{"compound": "a free-standing (111) film of 5 cation layers cut from monoclinic (P21/c) ZrO2", "system": "with 3 H2O taken up on each face per 49 Å² cell", "method": "r²SCAN+rVV10", "remark": "not checked against measurements", "surface stress along the cell's 7.33 Å edge (positive if tensile) [N/m]": 1.76, "surface stress perpendicular to the cell's 7.33 Å edge (positive if tensile) [N/m]": -0.35, "magnitude of the shear surface stress along the cell's 7.33 Å edge [N/m]": 0.65}